Computed values

formula  symmetry  case  method  remark  result
Ga3TeSe2  -  2D slab  HSE  doubtful: the run may have ended in a false, metastable or unconverged electronic or spin state  CBM depth below vacuum 3.69 eV
Sc2AlN3  C2/m, #12  point defect Al_Sc× (site 1 of 2), 24-atom supercell  GGA-PBEsol  -  calculated largest energy gap near the Fermi level 0.617 eV; calculated electronic gap between occupied and empty levels 0.617 eV
ZrVF6  I4/mmm, #139  point defect Mo_V, 1/4 substitution  GGA-PBEsol  -  lattice constant a 5.742 angstrom; lattice constant c 8.115 angstrom; ⟨dNN⟩ (dopant site, 6-fold coordination) 2.053 angstrom; volume change per atom 1.578 %
ordered Ge0.75Si0.25  P-1, #2  point defect Si_Ge× (site 1 of 3), 32-atom supercell  HSE06@PBE  -  calculated largest energy gap near the Fermi level 1.020 eV; calculated electronic gap between occupied and empty levels 1.020 eV
ordered W0.75Mo0.25O3  P4, #75  -  LDA  doubtful: it includes the strain energy of another functional's geometry  enthalpy of formation -2.41 eV/atom
Zn5Se2Te3  R3m  (11-20) surface, 8.5 Å film  WC  doubtful: it includes the strain energy of another functional's geometry  surface energy 0.36 J/m^2
ordered Mg0.75Zn0.25Cl2  P1, #1  -  r²SCAN  doubtful  directionally averaged hole effective mass (harmonic mean) 2.121 m0
In2GaSe3  Cm, #8  2D slab, 1-layer  LDA  doubtful  CBM depth below vacuum 4.52 eV
Ni3Cu3Sn2  P-6m2, #187  point defect Ag_Cu, doped with 16.7% silver  GGA-PBE  -  DOS within ~0.4 eV of EF 0.590 states/eV per atom
Sn3S5Se  P3m1, #156  point defect Bi_S (site 2 of 5), 1/20 substitution  PBE+D3(BJ)  -  lattice constant a 3.705 angstrom; lattice constant c 17.81 angstrom; ⟨dNN⟩ (dopant site, 3-fold coordination) 3.043 angstrom; volume change per atom 1.599 %
ordered Ta0.75Nb0.25N  C2, #5  -  GGA-PBEsol  -  enthalpy of formation -1.34 eV/atom
(11-20) Al2NP surface  P3m1, #156  film thickness 6.9 Å  HSE  -  calculated minimum direct band gap 2.418 eV
LaIrIn5  P4/mmm, #123  point defect Ir_In× (11-fold site), 28-atom supercell  GGA-PBE  -  avg. 1NN radial relaxation around the defect (+ outward, − inward) -0.140 angstrom; maximum host-atom displacement 0.551 angstrom
InGaAsBi  Pmm2  neutral In-on-Bi antisite, under +2.4% of biaxial strain in the (100) plane ({100} on the underlying tetragonal axes), 32-atom cell  RPBE  -  DOS within ~0.4 eV of EF 0.183 states/eV per atom
ordered In0.5Ga0.5P  P3m1, #156  point defect V_In×, 36-atom supercell  r2SCAN+D4  -  calculated electronic gap between occupied and empty levels 0.000 eV
ordered Sn0.375Ge0.625  P3m1, #156  point defect V_Sn× (next to 3 Ge and 1 Sn), 32-atom supercell  r²SCAN  -  calculated electronic gap between occupied and empty levels 0.000 eV
magnesium diselenite  Pbcn, #60  point defect In_Se, 1/8 substitution  r²SCAN  -  calculated largest energy gap near the Fermi level 2.705 eV; calculated electronic gap between occupied and empty levels 0.624 eV
TiNiGe2  Pmn21  -  GGA-PBEsol  -  lattice constant a 3.872 angstrom; b 5.763 angstrom; lattice constant c 5.123 angstrom; density 7.315 g/cm³; mean nearest-neighbour (NN) spacing 2.442 angstrom; minimum nearest-neighbour distance 2.403 angstrom
TiSi3O8  Immm, #71  -  r2SCAN+rVV10  -  conduction-band effective mass 1.58 m0
AlBPN  I212121, #24  -  PET-OMat-S (machine-learned potential)  -  enthalpy of formation -0.45 eV/atom
LiAg3  P63/mmc, #194  point defect V_Li×, 24-atom supercell  GGA-PBEsol  -  avg. 1NN radial relaxation around the defect (+ outward, − inward) -0.016 angstrom; maximum host-atom displacement 0.017 angstrom
titanium tetrachloride  P2/c, #13  -  PBE+D3(BJ)  -  mean nearest-neighbor distance dNN(Cl) 2.273 angstrom
Sn4As3  R-3m  neutral Sn interstitial, 28-atom cell  r²SCAN  -  maximum host-atom displacement 0.317 angstrom
Hf2ZrS2Se4  Cm  sheet, 2 layers  r2SCAN+D3(BJ)  doubtful  conduction-band effective mass 0.44 m0